Calculated properties

Calculations on YF5(H2O)²⁻ (aq) (octahedral, S = 0) with B3LYP-D4/C-PCM with 12 explicit outer waters yield a mean length of the Y–F bonds of 2.192 Å, a mean bond length ⟨Y–Ow⟩ of 2.470 Å, a nHB donated to outer-shell waters of 2 and a nHB accepted from outer-shell waters of 11.